DFT (r2SCAN) predicts that Sc3Cu6Ga5 [C2/m] has an average DOS within approximately ±0.4 eV of the Fermi level of 0.471 states/eV per atom.

DFT-PBEsol gives the (10-10) surface of intermetallic MgYAl4 [P-3m1] (9.5 Å slab) a calculated band gap of 0.0 eV.

r2SCAN+rVV10 gives a 2D sheet of NiC4N2H8O4 [C2/m] (1 ML) a largest local magnetic moment (spin contribution) of 1.672 μ_B.

DFT (r2SCAN) predicts that nickel rhodium fluoride (NiRhF6) [P312] has an a-axis lattice constant of 4.788 Å and a c of 4.548 Å.